## MgIn2SiO6 in R3
MACE-MPA-0+D3(BJ) (machine-learned potential) results
formation energy from the elements: -2.3 eV/atom

## SrZnCl4 in No. 88
PET-MAD-S 1.6 (machine-learned potential) results
formation energy from the elements: -2.1 eV/atom

## In2GaAsSb2 in No. 115
PET-OMat-S (machine-learned potential) results
formation energy from the elements: -0.1 eV/atom

## SrHfF6 in No. 225, started as Fm-3m
GGA-PBEsol results
formation energy from the elements: -3.9 eV/atom

## Co3PtN in No. 221
r²SCAN results
remark: doubtful
formation energy from the elements: -0.1 eV/atom

## NaLi2AgI4 in No. 121
r2SCAN+D4 results
formation energy from the elements: -1.3 eV/atom

## La2RhSe in No. 166
HSE results
formation energy from the elements: -1.5 eV/atom

## ordered K1.25Li0.75O in No. 215
r²SCAN results
formation energy from the elements: -1.2 eV/atom

## CoPdSi in F-43m
GGA-PBEsol results
formation energy from the elements: -0.4 eV/atom

## SrAcGaO4 in No. 107
r²SCAN results
formation energy from the elements: -3.0 eV/atom

## ZrNbAs2 in No. 187
MS-PBEl results
formation energy from the elements: -0.8 eV/atom

## Mg2HgZn3S6 in No. 156
GGA-PBEsol results
formation energy from the elements: -0.9 eV/atom

## Y2CuAu in No. 225
SCAN+rVV10 results
formation energy from the elements: -0.7 eV/atom

## BaSrPd2Zn2 in No. 164
WC results
formation energy from the elements: -0.5 eV/atom

## Zr3SiC in Pm-3m
HSE results
formation energy from the elements: -0.5 eV/atom

## As2ZrO5 in Cmc21
r2SCAN+D3(BJ) results
remark: doubtful: it includes the strain energy of another functional's geometry
formation energy from the elements: -2.1 eV/atom

## IrNi2Ge4 in R-3m
r²SCAN results
formation energy from the elements: -0.2 eV/atom

## MgCdBe4Te6 in No. 156
SevenNet-0 (machine-learned potential) results
formation energy from the elements: -0.4 eV/atom

## K3AuO2 in No. 72
DFT-LDA results
formation energy from the elements: -1.3 eV/atom

## ordered SnS0.5Se0.5 in No. 166
DFT-LDA results
formation energy from the elements: -0.5 eV/atom

## barium zincate in No. 152
SCAN+rVV10 results
formation energy from the elements: -2.3 eV/atom

## Mg3Y2La in No. 123
MACE-MPA-0 (machine-learned potential) results
formation energy from the elements: -0.1 eV/atom

## RaAu2Cl6 in No. 71
GGA-PBEsol results
formation energy from the elements: -1.0 eV/atom

## KZnHgAlS4 in No. 5
r2SCAN+D3(BJ)+SOC results
formation energy from the elements: -1.0 eV/atom